1. Mn3CuO4 (space group R-3m, rhombohedral): PW91 DOS within ~0.2 eV of E_F 0.481 states/eV per atom, spin polarization near E_F 54.08 %, largest atomic spin magnetic moment 3.944 Bohr magnetons